Computed values

When a surface Hf atom (bonded to 5 F and 3 O, and to N of the adsorbate; 1.6 Å below the adsorbate-free surface's top heavy atom) beside intact adsorbed N2H4 on fluorinated monoclinic HfO<sub>2</sub>(-111) surface (18.3 F/nm²) (coverage 0.76 × 10¹⁴ cm⁻²) is calculated with r2SCAN ΔSCF on r2SCAN+rVV10 geometries (remark: its lab check passed, but had no case like this; the surface is metastable, as it has a lower form; a bond of the surface opens; less sure for a transition metal in a compound), the ΔBE(Hf 4f7/2) vs. the substrate peak is 1.02 eV, the initial-state contribution to the substrate-referenced hafnium 4f7/2 binding-energy shift is 0.69 eV and the Hf 4f7/2 final-state shift vs. the substrate line is 0.33 eV.